DFT results

According to r2SCAN+rVV10, Ta2WO7 in #13 has a ΔHf of -2.79 eV/atom.

At the r2SCAN+U level, Ga3VO6 in #61 shows a net magnetization of 0.00 μ_B/atom.

At the r2SCAN+rVV10 level, SnS3 in #11 shows a net magnetization of 0.00 μ_B/atom.

According to r2SCAN, MgPt7 in Fm-3m has an atomic volume of 15.2 A^3/atom.

At the r2SCAN level, BaZn2S3 in #31 shows an atomic volume of 24.3 A^3/atom.

At the r2SCAN+rVV10 level, CrVTe4 in #10 shows a ΔHf of -0.44 eV/atom.

According to r2SCAN, Zn3MoO6 in #3 has a crystal density of 5.61 g/cm3, an energy above the convex hull of competing phases of 46 meV atom⁻¹ and an atomisation energy per atom of 4.51 eV/atom.

According to HSE06 with spin-orbit coupling, Ba5Sb2Te4 in #166 has a computed electronic band gap of 0.00 eV.

At the DD-r2SCANH with spin-orbit coupling level, Cs4Cu3AuTe14Se2 in P1 shows a computed electronic band gap of 1.01 eV.

At the r2SCAN level, K2Ba3Nb2Re2O13 in #139 shows a bulk modulus K of 159 GPa.

According to r2SCAN+U, epidote (Ca2FeAl2Si3O12(OH)) has a bulk modulus K of 120 GPa.

At the a test of r2SCAN+U's magnetic order (no splitting calculated) level, trititanium pentoxide (Ti3O5) in #14 (remark: not an altermagnet) shows an average altermagnetic spin splitting (HSE06) of 0.000 eV.

According to PBEsol, NiAl5Si2P8 in I-4m2 has an atomic volume of 19.1 A^3/atom.

At the r2SCAN level, GaHf3N5 in #12 (remark: the magnetic order is undecided) shows a maximum atomic magnetic moment μ_max of 0.18 μB, a magnetisation μ0M of 0.02 T, an absolute DOS spin polarization at EF of 63 % and an energy by which FM order is favored over the best competing order of 0.0 meV per magnetic atom.

At the PBEsol level, Mn3Ni2Be20Al5 in #5 shows a net magnetization of 0.13 μ_B/atom.

According to r2SCAN, Hf3O5 in #4 (remark: the magnetic order is undecided) has a net magnetization of 0.02 μ_B/atom.

At the r2SCAN level, La6Fe2Ga in #71 shows a ΔHf of -0.05 eV/atom.

According to r2SCAN+rVV10, TiSn2As4 in #11 has an atomic volume of 21.0 A^3/atom.

According to r2SCAN+rVV10, ZnSn2Sb2 in #12 has a crystal density of 5.67 g/cm3, an atomisation energy per atom of 2.84 eV/atom and a N(EF) of 0.06 per eV per atom.

At the r2SCAN level, Mg6TcO8 in #225 shows a net magnetization of 0.00 μ_B/atom.

At the r2SCAN+rVV10 level, Ba2Sr2BiSbTe in P212121 shows an atomic volume of 38.7 A^3/atom.

According to r2SCAN+rVV10, Ca3Mn4Bi4Te in #166 has a maximum atomic magnetic moment μ_max of 4.31 μB, a magnetisation μ0M of 0.00 T and an energy by which FM order is favored over the best competing order of -216 meV per magnetic atom.

At the r2SCAN level, Sc7N in #164 (remark: the magnetic order is undecided) shows a magnetisation μ0M of 0.27 T, an absolute DOS spin polarization at EF of 15 % and an energy by which FM order is favored over the best competing order of 0.0 meV per magnetic atom.

According to r2SCAN, the (031) surface of Rb3Na2SiP3 in #72 (remark: may be polar) has a surface energy σ of 0.26 J/m^2.